| formula | case | theory | r(H-N), bond formed, in the product geometry [angstrom] | r(H-In), bond formed, in the product geometry [angstrom] |
|---|---|---|---|---|
| clean InN(000-1)-2×2 with In adatoms | reaction H2(g) → H* + H* (dissociative adsorption; H goes to the N rest atom and H to the In adatom) at an adatom and the nearest rest atom (bare In and bare N), 1.30 nm² cell | r2SCAN+rVV10 | 1.02 | 1.71 |